Calculated properties

Q: What does RPBE give for the (001) surface of tetragonal LiSc4O5 in I4/m (remark: on (001), next to Sc)?
A: The barrier to splitting gaseous H2 in RPBE is 0.12 eV, the transition-state energy for splitting H2 in RPBE is 0.12 eV and the energy of H2's fragments side by side in RPBE is -1.02 eV.

Task: estimate the RPBE result for the (100) surface of cubic zirconium carbide (remark: on (100), next to C and Zr).
Answer: barrier to splitting gaseous H2 in RPBE 0.74 eV, transition-state energy for splitting H2 in RPBE 0.74 eV and energy of H2's fragments side by side in RPBE 0.59 eV

Q: What does RPBE give for the (001) surface of tetragonal Mn7GaN2 in P4/mmm (remark: on the Mn2N side of (001), next to Mn)?
A: The barrier to splitting gaseous H2 in RPBE is 0.52 eV, the transition-state energy for splitting H2 in RPBE is 0.52 eV and the energy of H2's fragments side by side in RPBE is -0.08 eV.

Q: What does RPBE give for the (103) surface of tetragonal TbNi2GeP in I4mm (remark: on the NiGe side of (103), next to Ni)?
A: The barrier to splitting gaseous H2 in RPBE is 0.40 eV and the transition-state energy for splitting H2 in RPBE is 0.40 eV.

Q: What does RPBE give for the (10-10) surface of D019 Fe3Sn in P63/mmc (remark: on (10−10), next to Fe)?
A: The barrier to splitting gaseous H2 in RPBE is 0.23 eV, the transition-state energy for splitting H2 in RPBE is 0.23 eV and the energy of H2's fragments side by side in RPBE is -0.87 eV.

Task: estimate the RPBE result for the (001) surface of Cu2MgO3 in Pmmn (remark: on (001), next to Cu and O).
Answer: barrier to splitting gaseous H2 in RPBE 1.098 eV and transition-state energy for splitting H2 in RPBE 1.10 eV

Task: estimate the RPBE result for the (001) surface of tetragonal MgTi4N5 in I4/m (remark: on (001), next to N and Ti).
Answer: barrier to splitting gaseous H2 in RPBE 0.89 eV, transition-state energy for splitting H2 in RPBE 0.89 eV and energy of H2's fragments side by side in RPBE 0.70 eV

Task: estimate the RPBE result for the (0001) surface of hexagonal Sc4SnN3 in P6_3/mmc (remark: on the Sc side of (0001), nearest to Sc).
Answer: barrier to splitting gaseous H2 in RPBE 0.18 eV and transition-state energy for splitting H2 in RPBE 0.18 eV

Task: estimate the RPBE result for the (110) surface of tetragonal ordered Ga0.5Al0.5N in I-42d (remark: on (110), nearest to Al and N).
Answer: barrier to splitting gaseous H2 in RPBE 0.232 eV and transition-state energy for splitting H2 in RPBE 0.23 eV

Task: estimate the RPBE result for the (100) surface of cubic Hf4BN3 in Pm-3m (remark: on the Hf2BN side of (100), next to B and Hf).
Answer: barrier to splitting gaseous H2 in RPBE 0.45 eV, transition-state energy for splitting H2 in RPBE 0.45 eV and energy of H2's fragments side by side in RPBE 0.23 eV

Q: What does RPBE give for the (10-10) surface of hexagonal V5Ge3B in P6_3/mcm (remark: on (10−10), nearest to V)?
A: The barrier to splitting gaseous H2 in RPBE is 0.14 eV.

Q: What does the study of a molecule's splitting in DFT (RPBE, on a path from the gas that only a learned potential relaxed) give for the (0001) surface of trigonal W2AlSi3 in P3_112 (remark: on the WSi2 side of (0001))?
A: The barrier to splitting gaseous H2 in RPBE is 0.00 eV.